Relaxed structures from a DFT study of interstitial O near the interface of Al2O3 on Si(001)

They can include metastable forms and reference structures, such as a clean host or a free molecule. Learned potentials proposed many of the starting structures, and made any amorphous part.

A periodic cell (Al108H8O187Si208), relaxed in HSE06:
511
Lattice="10.8885 10.8885 0 -10.8885 10.8885 0 0.0498 0.3116 31.9149" pbc="T T T"
O 1.428 4.212 0.102
O -6.869 7.125 0.142
O 4.026 7.009 0.18
Si 2.777 14.413 0.352
Si -2.537 2.583 0.548
Si -4.883 10.44 0.49
Si 5.98 10.409 0.504
Si -2.492 13.466 0.542
Si 0.214 16.279 0.514
Si 0.232 5.28 0.553
Si 5.124 5.858 0.563
Si -5.751 5.995 0.553
Si -0.209 0.464 0.68
Si 2.543 3.156 0.734
Si -7.863 8.286 0.733
Si -3.179 8.761 0.652
Si 7.719 8.757 0.66
Si -0.24 11.273 0.703
Si 3.003 8.128 0.784
O 2.263 12.923 0.755
Si 6.811 6.949 1.85
Si -3.996 12.225 1.837
Si 6.851 12.22 1.832
Si 1.356 17.905 1.825
Si -1.353 4.168 1.88
Si 1.366 6.886 1.901
Si -4.086 7.006 1.874
Si -1.426 9.652 1.889
Si 9.474 9.718 1.887
Si -1.288 15.059 1.858
Si 1.404 1.541 1.996
Si 4.109 4.294 2.006
Si 4.278 9.629 1.987
Si -6.577 9.697 2.006
Si 1.395 12.275 2.011
Si 4.132 15.301 1.98
Si 5.494 13.729 3.133
Si -2.703 5.592 3.181
Si 0.018 8.294 3.205
Si -5.356 13.701 3.171
Si -2.663 16.466 3.167
Si 0.016 19.239 3.199
Si -0.016 2.862 3.338
Si -8.051 11.046 3.256
Si 2.843 10.967 3.293
Si 0.061 13.757 3.295
Si 2.693 16.577 3.3
Si 2.721 5.603 3.363
Si 5.533 8.242 3.369
Si -5.355 8.292 3.392
Si -2.67 11.021 3.35
Si 8.187 11.035 3.354
Si -4.054 4.208 4.543
Si -4.015 15.094 4.545
Si -1.345 6.944 4.586
Si 1.406 9.63 4.597
Si -9.474 9.685 4.573
Si -6.729 12.419 4.617
Si 4.151 12.417 4.594
Si 1.397 15.149 4.642
Si -1.331 17.849 4.567
Si -1.342 1.504 4.694
Si 1.372 4.219 4.678
Si 4.112 6.938 4.692
Si -6.793 6.97 4.677
Si 6.867 9.634 4.698
Si -4.002 9.653 4.72
Si -1.286 12.39 4.658
Si -5.406 5.563 5.949
Si 0.065 0.135 5.977
Si -2.712 2.894 5.989
Si 2.772 2.858 5.992
Si 0.017 5.605 5.993
Si -8.144 8.342 5.997
Si -2.648 8.282 6.028
Si 2.752 8.306 6.011
Si -5.396 11.047 6.007
Si 0.074 11.009 5.975
Si 5.488 11.046 5.99
Si -2.671 13.771 5.972
Si 2.773 13.761 5.964
Si -5.379 16.434 5.959
Si 0.028 16.507 5.975
Si -2.649 19.171 6.013
Si 4.14 4.22 7.332
Si -4.048 6.918 7.339
Si 6.853 6.918 7.34
Si -1.281 9.666 7.349
Si 4.114 9.682 7.346
Si 9.604 9.665 7.341
Si 1.418 12.387 7.332
Si -1.32 15.133 7.337
Si 4.132 15.112 7.324
Si 1.399 17.855 7.348
Si 1.412 1.492 7.35
Si -1.338 4.24 7.35
Si 1.396 6.948 7.363
Si -6.773 9.684 7.355
Si -4.023 12.409 7.352
Si 6.845 12.403 7.359
Si 0.033 2.86 8.695
Si -2.684 5.59 8.721
Si 2.785 5.58 8.694
Si -5.404 8.302 8.694
Si 0.058 8.323 8.72
Si 5.488 8.303 8.687
Si -8.131 11.024 8.724
Si -2.649 11.032 8.696
Si 2.758 11.029 8.713
Si 8.237 11.032 8.693
Si 0.04 13.749 8.687
Si -5.399 13.768 8.701
Si 5.476 13.77 8.702
Si -2.671 16.475 8.716
Si 2.78 16.477 8.684
Si 0.055 19.214 8.716
Si 1.408 4.223 10.036
Si -4.016 9.663 10.039
Si 6.872 9.662 10.037
Si -6.759 12.396 10.039
Si 4.123 12.397 10.039
Si 1.409 15.115 10.03
Si -1.315 1.501 10.09
Si -4.042 4.225 10.069
Si -6.751 6.936 10.069
Si 4.142 6.939 10.067
Si -1.321 6.98 10.055
Si -9.491 9.67 10.1
Si 1.401 9.676 10.095
Si -1.31 12.393 10.086
Si -4.033 15.116 10.067
Si -1.317 17.867 10.054
Si 2.751 2.843 11.391
Si -2.709 2.855 11.44
Si -5.352 5.608 11.445
Si 0.051 5.612 11.369
Si -8.123 8.288 11.425
Si -2.673 8.319 11.444
Si 2.769 8.293 11.421
Si 8.216 8.317 11.441
Si -5.36 11.061 11.366
Si 5.527 11.062 11.363
Si -2.703 13.745 11.44
Si 2.748 13.734 11.39
Si -5.346 16.498 11.441
Si 0.052 16.499 11.37
Si 0.033 0.136 11.48
Si 0.035 11.028 11.477
Si -1.344 4.289 12.701
Si -6.699 9.682 12.671
Si 4.19 9.684 12.671
Si -6.721 15.066 12.691
Si 4.162 15.065 12.695
Si -1.34 15.177 12.704
Si 1.409 1.515 12.813
Si 1.387 6.933 12.778
Si -1.362 9.683 12.85
Si -4.053 12.372 12.832
Si 1.408 12.406 12.813
Si 6.832 12.37 12.833
Si 1.386 17.816 12.785
Si -3.983 6.962 12.854
Si 9.524 9.68 12.851
Si -3.98 17.849 12.853
Si 2.828 5.518 14.005
Si 2.826 16.402 14.015
Si -0.047 2.94 14.055
Si -5.358 8.42 14.105
Si 5.532 8.418 14.102
Si -8.023 10.987 14.061
Si 2.865 10.989 14.059
Si -0.043 13.829 14.061
Si -2.604 5.569 14.223
Si -0.004 8.276 14.162
Si -5.433 13.753 14.165
Si 5.452 13.751 14.166
Si -2.603 16.456 14.224
Si -0.009 19.16 14.164
Si -2.733 11.038 14.273
Si 8.152 11.035 14.273
Si -6.732 6.966 15.263
Si 4.158 6.964 15.258
Si 1.444 4.189 15.354
Si -9.443 9.665 15.355
Si 1.448 9.667 15.358
Si 1.445 15.073 15.369
Si -1.391 1.654 15.516
Si -1.387 12.543 15.519
Si -4.045 15.082 15.525
Si 6.841 15.082 15.522
Si -6.783 12.365 15.552
Si 4.102 12.363 15.554
Si -1.284 6.943 15.677
Si -4.115 9.688 15.71
Si 6.771 9.684 15.711
Si -1.286 17.827 15.682
Si -10.42 11.489 16.392
Si 0.466 11.485 16.403
Si -5.182 5.902 16.637
Si 5.702 5.898 16.639
Si 2.68 8.13 16.613
Si -8.73 13.173 16.556
Si 2.158 13.166 16.57
Si 2.673 19.019 16.614
Si 0.524 5.803 16.752
Si 0.52 16.688 16.765
Si -2.907 8.108 17.022
Si -2.927 13.618 17.044
Si 7.952 13.613 17.04
Si -2.912 18.99 17.024
O 1.574 7.015 17.141
Si -5.284 11.327 17.088
Si 5.595 11.32 17.089
O 1.571 17.902 17.146
O -4.025 6.911 17.269
O -4.033 17.798 17.276
O -3.914 12.276 17.506
O 6.965 12.27 17.502
H 0.159 0.31 17.821
H 4.925 5.339 17.76
O -7.308 8.721 17.795
O 3.592 8.708 17.797
H 0.15 11.186 17.828
H 4.937 16.233 17.765
O 2.175 2.359 18.218
O 0.439 5.043 18.199
O 2.189 13.237 18.232
O 0.434 15.932 18.216
O -2.368 8.76 18.39
O 8.518 8.752 18.392
O -2.614 3.347 18.467
O -2.598 14.243 18.47
O -5.687 11.272 18.72
O 5.195 11.264 18.723
Al 1.062 3.626 19.244
O -9.406 10.033 19.286
O 1.498 10.033 19.285
Al -9.278 11.742 19.279
Al 1.616 11.741 19.298
Al 1.069 14.513 19.252
Al -7.157 8.267 19.45
Al -3.861 11.783 19.411
Al 7.022 11.775 19.404
Al 3.731 8.265 19.457
O 2.496 4.67 19.605
O -5.458 7.615 19.586
O 5.432 7.613 19.613
O -2.106 11.503 19.614
O 8.779 11.494 19.598
O 2.505 15.557 19.593
O 0.344 2.049 19.682
O 0.345 12.94 19.681
Al 1.155 6.047 19.751
O -5.479 15.6 19.828
O 5.405 15.584 19.828
Al 1.165 16.931 19.763
O -2.979 5.614 19.853
Al -2.244 9.638 19.933
Al 8.641 9.633 19.93
O -2.966 16.504 19.872
Al -4.642 6.153 20.024
O 2.242 7.474 19.997
O 2.246 18.363 19.997
Al -3.265 3.775 20.139
O -0.202 7.203 20.095
Al -3.241 14.668 20.147
Al -4.628 17.045 20.054
O -0.196 18.085 20.108
O -3.984 10.166 20.303
O 6.904 10.164 20.309
O -4.3 13.197 20.311
O 6.574 13.18 20.31
Al 0.856 8.783 20.357
Al -6.44 11.094 20.401
Al 4.445 11.097 20.412
Al 0.852 19.667 20.355
O -7.983 11.942 20.487
O 2.898 11.934 20.519
Al -1.061 1.599 20.621
Al 3.904 4.436 20.581
O 0.27 4.671 20.562
Al -1.049 12.488 20.637
Al 3.899 15.305 20.585
O 0.299 15.553 20.592
Al -1.778 6.637 20.695
O -6.595 9.401 20.687
O 4.288 9.402 20.694
Al -1.768 17.525 20.718
O -0.717 9.627 20.8
O -0.726 20.51 20.807
Al -4.853 8.705 20.963
Al 6.026 8.716 20.975
O -1.83 3.125 21.148
O -2.814 8.111 21.082
O -2.813 18.998 21.09
O -1.813 14.021 21.164
O -6.751 13.926 21.623
O 4.134 13.912 21.631
O -4.791 6.626 21.767
O 6.114 6.623 21.798
O -5.654 11.626 21.904
O 5.228 11.616 21.924
O -0.288 0.927 22.041
O 3.419 5.503 22.013
O -0.25 11.819 22.042
Al -8.065 12.791 22.043
O 6.927 14.943 22.041
O 3.402 16.372 22.015
Al -0.454 4.447 22.132
O 1.372 9.208 22.114
Al 2.832 12.766 22.088
Al -5.032 13.396 22.059
Al 5.851 13.384 22.061
O -3.949 14.951 22.062
O 1.367 20.087 22.108
O -1.808 5.687 22.215
Al -0.451 15.321 22.152
O -1.797 16.58 22.241
O 1.541 3.114 22.372
O 1.552 13.979 22.414
Al -0.257 10.037 22.515
Al -0.249 20.918 22.516
O -4.661 9.141 22.734
O 6.226 9.141 22.743
Al 4.649 17.36 22.737
Al 4.66 6.48 22.761
Al 8.199 8.449 22.896
Al -2.683 8.455 22.894
Al -4.216 10.936 22.89
Al 6.666 10.933 22.92
O -3.531 12.568 22.909
O 7.359 12.562 22.91
Al -2.561 3.12 22.953
Al 2.18 4.645 22.97
O 0.727 5.607 23.032
Al -2.559 14.009 22.977
Al 2.176 15.52 22.997
Al -3.667 5.572 23.075
Al -3.657 16.464 23.114
O 0.72 16.478 23.069
O -6.915 7.972 23.234
O -0.895 8.302 23.177
O -2.505 10.245 23.173
O -0.9 19.183 23.187
O 3.986 7.984 23.262
O 8.354 10.221 23.262
O -8.719 11.776 23.304
O -0.815 3.177 23.419
Al -8.478 8.752 23.404
Al 2.425 8.785 23.414
O 2.194 11.752 23.367
O -0.812 14.046 23.439
Al 0.439 1.822 23.479
Al 0.45 12.689 23.518
Al 0.028 6.995 23.926
O -3.242 7.131 23.931
O -5.605 13.63 23.958
O 5.275 13.623 23.962
O -5.397 16.465 23.991
O 5.491 16.461 23.959
Al 0.004 17.864 23.955
O -3.232 18.039 23.967
O -0.12 21.691 24.24
O -2.936 4.347 24.293
Al -5.924 9.186 24.252
Al 4.978 9.177 24.296
O -0.134 10.824 24.251
O -2.919 15.236 24.322
O 2.99 4.15 24.437
O -5.177 10.832 24.472
O 5.716 10.83 24.501
O 2.994 15.05 24.47
O 1.473 7.835 24.563
O 1.457 18.715 24.574
O -7.714 9.747 24.711
Al -6.133 15.1 24.707
Al 4.765 15.107 24.699
O 3.185 9.73 24.771
Al -1.771 10.52 24.796
Al 9.154 10.473 24.84
Al -8.769 11.324 25.058
Al -5.819 12.317 25.073
Al 5.076 12.321 25.094
Al 2.124 11.325 25.151
O 1.039 2.063 25.265
O -0.621 6.13 25.318
O 1.058 12.956 25.304
O -0.621 17.016 25.375
Al -2.019 5.069 25.571
Al -3.535 7.674 25.608
O -5.222 8.278 25.612
O -2.461 9.085 25.561
Al -2 15.918 25.627
Al 7.409 7.675 25.658
O 5.717 8.289 25.655
O 8.567 9.041 25.703
O -7.454 12.449 25.657
O 3.454 12.46 25.711
Al 2.337 3.13 25.828
Al 2.347 14.032 25.866
O -2.449 11.534 26.087
Al 2.026 8.458 26.185
O 8.566 11.486 26.185
Al 1.998 19.346 26.187
O -3.138 6.122 26.439
O -9.455 10.239 26.44
O 1.478 10.204 26.542
O 5.918 12.941 26.537
O -6.376 15.253 26.482
O 4.568 15.301 26.471
O -3.148 16.982 26.455
O 1.872 4.876 26.602
O -5.041 12.94 26.55
O 1.869 15.793 26.641
O -1.013 4.232 26.793
O 3.477 7.444 26.777
O -0.993 15.074 26.847
O 3.468 18.353 26.75
Al 0.296 5.719 26.865
Al 0.286 16.654 26.935
Al 3.424 5.713 27.063
O 0.779 7.487 27.106
Al 3.438 16.625 27.052
Al -2.764 9.815 27.218
Al -3.557 12.307 27.156
Al 7.38 12.272 27.178
O 0.796 18.433 27.176
Al -5.7 8.143 27.403
Al 5.208 8.131 27.435
Al 8.24 9.763 27.356
O -3.666 8.317 27.594
O 7.257 8.295 27.669
O -1.073 9.758 27.679
Al -10.478 10.881 27.749
O -8.123 13.765 27.698
Al -6.157 13.776 27.686
Al 4.822 13.838 27.666
O 2.861 13.853 27.726
Al -1.209 3.016 28.007
Al 0.495 10.681 27.995
Al -1.163 13.798 28.027
O -0.945 20.63 27.96
Al -3.273 6.637 28.161
Al -0.35 8.226 28.234
O -3.882 10.921 28.164
O 7.084 10.904 28.221
O -2.892 13.528 28.181
O 7.973 13.558 28.18
Al -3.26 17.485 28.176
O -0.268 1.55 28.334
O -5.205 6.594 28.272
O 5.668 6.56 28.287
O -6.207 9.444 28.379
O 4.72 9.461 28.38
O -0.239 12.321 28.452
O -1.456 17.801 28.539
Al -0.241 19.037 28.486
O 0.499 5.257 28.649
O -1.476 6.992 28.606
O 0.517 16.188 28.702
Al 1.904 4.217 28.762
O 3.337 5.272 28.835
O -6.454 12.267 28.794
O 4.572 12.349 28.799
Al 1.937 15.181 28.782
O 3.355 16.253 28.832
O -9.091 10.971 28.939
Al -8.18 12.454 28.944
O -5.255 14.673 28.95
O 2.037 11.125 29.022
Al 2.852 12.602 28.998
O 5.653 14.76 28.956
Al -5.439 10.773 29.115
Al 5.486 10.792 29.12
O -2.881 5.262 29.274
O 0.598 9.201 29.278
O -2.911 16.116 29.292
Al 5.02 5.397 29.424
Al 5.024 16.359 29.439
Al -3.571 14.525 29.527
Al 7.323 14.573 29.532
Al -1.05 5.472 29.621
Al -1.07 16.31 29.619
O -0.976 3.55 29.694
O -0.937 14.407 29.691
O 1.652 2.745 29.844
O 1.697 13.715 29.862
O 0.565 19.511 29.883
Al -0.017 2.113 30.17
Al 0.057 12.994 30.198
Al -9.484 9.974 30.381
Al 1.55 10.098 30.358
O -5.168 10.918 30.836
O 5.678 10.896 30.854
O -5.311 5.667 31.045
O -10.48 11.365 31.039
O -5.362 16.413 31.049
O 0.499 11.365 31.098
H 3.67 14.579 31.055
O -0.505 6.079 31.159
H -2.695 8.673 31.196
H 8.197 8.7 31.194
O -3.322 14.047 31.15
O 7.533 14.087 31.158
O -0.664 16.951 31.18
O 2.463 9.319 31.501
O -8.283 9.646 31.522
H -7.517 13.713 31.558
O -1.111 2.007 31.89
O -1.083 12.855 31.902
O 1.539 15.661 31.902
